Calculated properties

Crystal & Space group & System & Method & Calculated offset of the absorption edge above E$_{g}$ [eV] & 589 nm refractive index & Birefringence Δn at 589 nm \\
\hline
Ga$_{2}$GeTe & I$\bar{4}$2d, tetragonal & gap: HSE06, wavelength: 589, thickness: 500 & an independent-particle absorption spectrum (r2SCAN, shifted to HSE06's gap) & 0.10 & 4.46 & 0.101 \\